Simulation summary

Within r²SCAN+rVV10, the (010) surface of monoclinic ordered PbSe0.5Te0.5 (No. 12) (17.8 Å film) is found to have an ionization potential of 4.91 eV.

CsK2HSe2O8 (Cm) was studied in DFT (PBEsol), where its volume equals 17.2 Å³ per atom.

Within hybrid DFT (HSE06), a Cd_Mn center in cubic MoMnFeAl (No. 216) (1 in 8) is found to have a density of states within about 0.4 eV of the Fermi level of 0.154 states/eV per atom.

Within DFT (PBEsol), the (11-20) surface of hexagonal MgCN2 (No. 194) (8.1 Å film) is found to have an ionization potential of 5.16 eV.

The (100) surface of monoclinic VTaC2 (No. 12) (12.9 Å film) was studied in DFT (PBEsol), where its surface energy equals 1.63 J/m².

An Au_Ga center in wurtzite GaN (No. 186) (5.56% Au) was studied in TM, where its net spin moment of the cell equals 2 μB and its largest spin moment on one atom equals 0.536 μB.

monoclinic YSc5S6 (No. 12) was studied in DFT (r2SCAN), where its density of states within about 0.4 eV of the Fermi level equals 0.521 states/eV per atom.

orthorhombic CuHg2AlTe4 (No. 31) was studied in mTASK, where its theoretical widest gap near the Fermi level equals 0.905 eV and its theoretical gap between filled and empty levels equals 0.905 eV.